Simulation summary

[HSE06 on r2SCAN geometries] a-InGaZnO₄ cooled at a rate of 270 × 10¹² K/s, O atom (bonded to 2 In and 1 Ga; 3.77 Å from the defect) at interstitial H (charge +1; as a hydroxyl; nearest metals Ga at 2.4 Å, In at 2.6 Å, In at 2.8 Å, Zn at 2.9 Å and Ga at 3.1 Å) (remark: such values missed their lab check; a learned potential made the glass): oxygen-17 quadrupolar coupling C_Q = 4.63 MHz